Calculated properties

Q: What does r²SCAN give for Hf$_2$WTc$_3$ (Ama2)?
A: The ΔE$_f$ is -0.3 eV/atom.

Q: What does GGA-PBE give for Li$_2$SrTe$_2$ (P-3m1)?
A: The ΔE$_f$ is -1.3 eV/atom.

Task: estimate the r2SCANh result for K2MnCl5 (P4/mmm).
Answer: ΔE$_f$ -1.8 eV/atom

Q: What does HSEsol give for ordered AlAs$_{0.5}$P$_{0.5}$ (Pmc2$_1$)?
A: The ΔE$_f$ is -0.7 eV/atom.

Q: What does r2SCAN+rVV10 give for CsTaCl6 (F-43m)?
A: The ΔE$_f$ is -1.9 eV/atom.
Measurements on CsTaCl6 (phase not stated) find a formation enthalpy of -1410 kJ/mol (single crystal, 298 K).

Q: What does r²SCAN give for AgZn$_2$BS$_4$ (I-4)?
A: The ΔE$_f$ is -0.6 eV/atom.

Task: estimate the r2SCAN+rVV10 result for Rb$_4$PtC$_{16}$Cl$_6$ (Cm).
Answer: ΔE$_f$ -0.7 eV/atom

Q: What does r²SCAN give for CsFeZnP2 (I-4m2)?
A: The ΔE$_f$ is -0.5 eV/atom.

Q: What does r2SCAN+D4 give for HPO$_3$ (C222$_1$)?
A: The ΔE$_f$ is -1.9 eV/atom.
Experiment gives HPO3 (phase not stated) a formation enthalpy of -948.5 kJ/mol (single crystal, 298 K).

Task: estimate the r²SCAN result for Cs$_2$NaMoF$_6$ (Fm-3m).
Answer: ΔE$_f$ -2.9 eV/atom

Task: estimate the r²SCAN result for Hf3PdAu2Al3 (R3m) (no spin).
Answer: ΔE$_f$ -0.6 eV/atom

Q: What does HSE give for Dion–Jacobson CsBa$_2$Ta$_3$O$_{10}$?
A: The ΔE$_f$ is -3.0 eV/atom.

Task: estimate the r2SCAN+D4 result for N$_2$S$_4$O$_4$ (P1).
Answer: ΔE$_f$ -0.3 eV/atom

Q: What does r²SCAN give for ZnCo$_4$Fe$_3$O$_8$ (Pmm2)?
A: The ΔE$_f$ is -1.2 eV/atom.

Q: What does optB86b-vdW give for Bi$_2$O$_2$S (P4/nmm)?
A: The ΔE$_f$ is -1.0 eV/atom.

Q: What does r2SCAN+rVV10 give for PbSe (Pm-3m)?
A: The ΔE$_f$ is -0.4 eV/atom.
When PbSe (Fm-3m) is measured, the formation enthalpy is -102.9 kJ/mol (298 K).

Q: What does GGA-PBE give for NpPd$_2$ (Fd-3m)?
A: The ΔE$_f$ is -0.3 eV/atom.

Q: What does r²SCAN give for Na$_2$Li$_3$Si$_2$H$_{13}$ (P321)?
A: The ΔE$_f$ is -0.1 eV/atom.

Task: estimate the r2SCANh result for Ba$_2$TiSnO$_6$ (Fm-3m).
Answer: ΔE$_f$ -3.0 eV/atom

Task: estimate the GGA-PBE result for VMnFeSi (P4/nmm).
Answer: ΔE$_f$ -0.5 eV/atom

Task: estimate the r2SCAN+U+rVV10 result for VCl$_4$ (P2/c).
Answer: ΔE$_f$ -1.2 eV/atom

Q: What does r²SCAN give for BaMg$_2$Si$_2$ (I4/mmm)?
A: The ΔE$_f$ is -0.4 eV/atom.

Task: estimate the r²SCAN result for LaPdTl (P-62m).
Answer: ΔE$_f$ -0.8 eV/atom

Task: estimate the r²SCAN result for KIF$_4$ (I4/mcm).
Answer: ΔE$_f$ -2.0 eV/atom